Computed values

We ran DFT-PBEsol on Sc2SbP (space group #123) and found that its isotropic aggregate VP is 5.617 km/s, its polycrystalline transverse sound velocity is 3.194 km/s and its elastic-constant Debye temperature TD is 380.9 K.
When PtS (space group #131) is calculated with DFT-PBE, the electron effective mass m* is 1.02 mₑ.